| Crystal | Space group | Theory | Remark | Formation energy from the elements [eV/atom] |
|---|---|---|---|---|
| SrCaLi₂P₂ | P3̄m1, trigonal | DFT-r2SCAN | - | -1.17 |
| Ba₂PI | P3̄m1, trigonal | DFT-PBEsol | - | -1.50 |
| V₆InSb | Pm3̄, cubic | PET-OMat-S (machine-learned potential) | - | -0.03 |
| Mg₃Pt₂In | P4/mmm, tetragonal | DFT (LDA) | - | -0.64 |
| Tl₃SeCl | C2/m, monoclinic | r²SCAN+rVV10 | - | -0.68 |
| half-Heusler YPdSb | - | DFT-PBEsol | - | -1.16 |
| In₅AlN₃P₃ | P3m1, trigonal | DFT-r2SCAN | - | -0.20 |
| Cd4SSeTe2 | R3m | AM05 | doubtful: it includes the strain energy of another functional's geometry | -0.46 |
| Hg₂ZnSTe₂ | Cm, monoclinic | DFT-PBEsol | - | -0.27 |
| GaAl2P2As | I-4m2 | PET-OMAD-S (machine-learned potential) | - | -0.46 |
| Cr6ZnSi | P4/mmm | DFT-PBEsol | doubtful | 0.06 |
| Ti₂GeSSe₅ | P3m1, trigonal | DFT (LDA) | - | -0.85 |
| MgCd2P2 | P-3m1 | WC | - | -0.24 |
| Ba₂CaS₃ | Immm, orthorhombic | MACE-MPA-0 (machine-learned potential) | - | -2.05 |
| molybdenum diphosphide (MoP₂) | C2/m, monoclinic | DFT-PBEsol | - | -0.61 |
| MgCd₂ZnO₄ | P3m1, trigonal | DFT-r2SCAN | - | -1.66 |